When LiNi$_2$Fe$_2$ScO$_4$(BO$_3$)$_2$ (No. 55) is calculated with r2SCAN+U, the average volume per atom is 10 A^3/atom. We ran r²SCAN on Fe$_2$Ni$_2$Ir (No. 47) and found that its average volume per atom is 12 A^3/atom. When Au$_2$SbSe$_3$ (No. 8) is calculated with r2SCAN+rVV10, the average volume per atom is 25 A^3/atom. When BaLa$_2$MnO$_6$ (No. 12) is calculated with r2SCAN+U, the average volume per atom is 16 A^3/atom. We ran r²SCAN on Nb$_2$FeCo (No. 166) and found that its average volume per atom is 14 A^3/atom. When AlRuO$_3$ (No. 15) is calculated with r²SCAN, the average volume per atom is 10 A^3/atom. We ran r²SCAN on ZrCrGe$_2$ (No. 15) (without spin polarization) and found that its average volume per atom is 17 A^3/atom. When Fe9Si3O16 (R3m) is calculated with r²SCAN, the average volume per atom is 10 A^3/atom.